{"compound": "ordered Cs0.5Rb0.5NaCdO2", "space_group": "C2, No. 5", "system": "+1.2% biaxial strain parallel to (001)", "method": "r²SCAN", "d_max from Cd to its first coordination shell [Å]": 2.255, "strain perpendicular to the (001) plane [%]": -1.131}
{"compound": "Cd2Mg3S3Se2", "space_group": "Imm2", "system": "+1.6% biaxial strain in the (010) plane", "method": "r²SCAN", "d_max from Cd to its first coordination shell [Å]": 2.652, "strain perpendicular to the (010) plane [%]": -1.452}
{"compound": "C2H18CdN2O12S2", "space_group": "P-1, No. 2", "system": "under 0.5 GPa pressure", "method": "rVV10", "d_max from Cd to its first coordination shell [Å]": 2.313, "ΔV/V0 [%]": -1.193}
{"compound": "Cd2LaNi", "space_group": "Cmcm, No. 63", "system": "uniaxially strained by +0.75% along [010]", "method": "r²SCAN", "d_max from Cd to its first coordination shell [Å]": 3.396, "mean ε_trans [%]": -0.216}
{"compound": "CdN3", "space_group": "P21/c", "system": "at 12 GPa", "method": "HSE06+D3", "d_max from Cd to its first coordination shell [Å]": 2.891, "ΔV/V0 [%]": -19.96}
{"compound": "Au2CdGeS4", "space_group": "Pmn21, No. 31", "system": "-1.6% biaxial strain parallel to (100)", "method": "r²SCAN", "d_max from Cd to its first coordination shell [Å]": 2.940, "strain perpendicular to the (100) plane [%]": 1.246}
{"compound": "Ag2CdZn3Ga2S8", "space_group": "P1", "system": "+3% uniaxial strain along [010]", "method": "r²SCAN", "d_max from Cd to its first coordination shell [Å]": 2.548, "mean ε_trans [%]": -0.956}
{"compound": "CdP2", "space_group": "Pna21, No. 33", "system": "+2% biaxial strain parallel to (100)", "method": "HSE", "d_max from Cd to its first coordination shell [Å]": 2.651, "strain perpendicular to the (100) plane [%]": -1.607}
{"compound": "ordered Mg0.5Cd0.5Se", "space_group": "Amm2, No. 38", "system": "+1% biaxial strain parallel to (100)", "method": "HSE", "d_max from Cd to its first coordination shell [Å]": 2.792, "strain perpendicular to the (100) plane [%]": -0.631}
{"compound": "Br4CdNa2", "space_group": "Cmmm, No. 65", "method": "HSE", "d_max from Cd to its first coordination shell [Å]": 2.819}
{"compound": "Cd3CaO4", "space_group": "Cmmm", "system": "+1% biaxial strain in the (001) plane", "method": "HSE", "d_max from Cd to its first coordination shell [Å]": 2.390, "strain perpendicular to the (001) plane [%]": -0.849}
{"compound": "Ag10AlCd", "space_group": "C2/m", "system": "-0.75% biaxial strain in the (010) plane", "method": "r²SCAN", "d_max from Cd to its first coordination shell [Å]": 2.978, "strain perpendicular to the (010) plane [%]": 0.814}
{"compound": "Cd2Co2La4Zn", "space_group": "Pm, No. 6", "system": "+1.5% biaxial strain parallel to (001)", "method": "r²SCAN", "d_max from Cd to its first coordination shell [Å]": 3.519, "strain perpendicular to the (001) plane [%]": -1.634}
{"compound": "ordered CuZn0.5Cd0.5GaS3", "space_group": "P1, No. 1", "system": "-2.4% biaxial strain parallel to (001)", "method": "HSE", "d_max from Cd to its first coordination shell [Å]": 2.558, "strain perpendicular to the (001) plane [%]": 1.655}
{"compound": "AsCdI", "space_group": "P21/m, No. 11", "system": "-1.5% biaxial strain parallel to (001)", "method": "rVV10", "d_max from Cd to its first coordination shell [Å]": 2.843, "strain perpendicular to the (001) plane [%]": 1.829}
{"compound": "Pb4CdTe5", "space_group": "C2/m", "system": "at 6 GPa", "method": "HSE", "d_max from Cd to its first coordination shell [Å]": 3.005, "ΔV/V0 [%]": -10.20}
{"compound": "Ag2CdS2Se2Si", "space_group": "C2, No. 5", "system": "uniaxially strained by +1.6% along [010]", "method": "HSE", "d_max from Cd to its first coordination shell [Å]": 2.680, "mean ε_trans [%]": -0.643}
{"compound": "Ba2Cu2Cd2Te5", "space_group": "P1", "system": "at 1 GPa", "method": "HSE", "d_max from Cd to its first coordination shell [Å]": 3.106, "ΔV/V0 [%]": -3.139}
{"compound": "Hg2Cd3Se4Te", "space_group": "Imm2", "method": "r²SCAN", "d_max from Cd to its first coordination shell [Å]": 2.809}
{"compound": "ordered Cd0.8Zn0.2S0.2Te0.2Se0.6", "space_group": "C2, No. 5", "system": "uniaxially strained by +1.6% along [010]", "method": "r²SCAN", "d_max from Cd to its first coordination shell [Å]": 2.799, "mean ε_trans [%]": -0.653}
{"compound": "Al2CdO4", "space_group": "P21/m, No. 11", "system": "+1% biaxial strain parallel to (001)", "method": "r²SCAN", "d_max from Cd to its first coordination shell [Å]": 2.632, "strain perpendicular to the (001) plane [%]": -0.344}
{"compound": "CdMnS2", "space_group": "Cm", "system": "+1% biaxial strain in the (100) plane", "method": "GGA-PBEsol", "d_max from Cd to its first coordination shell [Å]": 2.535, "strain perpendicular to the (100) plane [%]": -0.993}
{"compound": "ordered Mg0.25Cd0.75Se0.75Te0.25", "space_group": "Pmm2, No. 25", "system": "+0.5% biaxial strain parallel to (001)", "method": "r²SCAN", "d_max from Cd to its first coordination shell [Å]": 2.992, "strain perpendicular to the (001) plane [%]": -0.386}
{"compound": "Cd3Sn2Se2Te3", "space_group": "C2/m", "system": "+0.75% biaxial strain in the (001) plane", "method": "r²SCAN", "d_max from Cd to its first coordination shell [Å]": 3.127, "strain perpendicular to the (001) plane [%]": -0.601}